Computed values

Within HSE06, Cr substituting for Mn in MnBi2S4 in I41/amd (1 in 4) (remark: doubtful) is found to have a theoretical widest DOS gap near the Fermi level E_F of 1.071 eV.
Ag2 Ba2 Sn1(010) in C2/c (9.4-Å-thick slab) was studied in HSEsol (remark: doubtful), where its work function φ equals 2.75 eV.
A substitutional Ge impurity at the Ga site (site 5 of 5) in Al1 As1 Ga5 Sb5 in Pm (1 out of 20) was studied in r²SCAN, where its cell parameter a equals 7.444 Å, its lattice parameter b equals 4.304 Å, its unit-cell parameter c equals 10.51 Å, its ⟨d⟩ from the doped site to its 4 NNs equals 2.651 Å and its relative variation of the volume per atom equals 0.619 %.
Within PET-OMat-S (machine-learned potential), Cr2 Hf1 N4 V1(112̄0) in R3m (4.5-Å-thick slab) is found to have a surface energy of 2.07 J m⁻².